crystal	case	functional	remark	result
amorphous oxide with a metal composition of In:Ga:Zn = 1:4:1	48 Ga atoms, sample 4, generated by quenching, no defect introduced	r2SCAN	such values missed their lab check; a learned potential made the glass	average magnitude of the ⁷¹Ga quadrupole coupling constant C_Q over all Ga atoms 15.8 MHz; mean abs(C_Q) of ⁷¹Ga (27 sites, Ga–O CN = 4) 16.4 MHz; mean abs(C_Q) of ⁷¹Ga (19 sites, Ga–O CN = 5) 15.0 MHz
amorphous oxide with a metal composition of In:Ga:Zn = 1:3:2	36 Ga atoms, sample 8, generated by quenching, no defect introduced	r2SCAN	such values missed their lab check; a learned potential made the glass	average magnitude of the ⁷¹Ga quadrupole coupling constant C_Q over all Ga atoms 16.1 MHz; mean abs(C_Q) of ⁷¹Ga (29 sites, Ga–O CN = 4) 16.9 MHz; mean abs(C_Q) of ⁷¹Ga (7 sites, Ga–O CN = 5) 12.8 MHz
amorphous oxide with a metal composition of In:Ga:Zn = 3:2:1	24 Ga atoms, sample 8, generated by quenching, no defect introduced	r2SCAN	such values missed their lab check; a learned potential made the glass	average magnitude of the ⁷¹Ga quadrupole coupling constant C_Q over all Ga atoms 14.6 MHz; mean abs(C_Q) of ⁷¹Ga (15 sites, Ga–O CN = 4) 15.8 MHz; mean abs(C_Q) of ⁷¹Ga (9 sites, Ga–O CN = 5) 12.4 MHz